Compound	Space group	Case	Theory	Result
PdIn$_{5}$	No. 123	-0.75% uniaxial deformation along [110]	LDA	DOS within ~0.2 eV of E$_{F}$ 0.369 states/eV per atom; energy relative to the unstrained structure 0.160 meV/atom; uniaxial normal stress (compression negative) -0.357 GPa
Ta$_{3}$TiW$_{2}$Pt$_{2}$	No. 107	-	PBEsol	DOS within ~0.2 eV of E$_{F}$ 0.775 states/eV per atom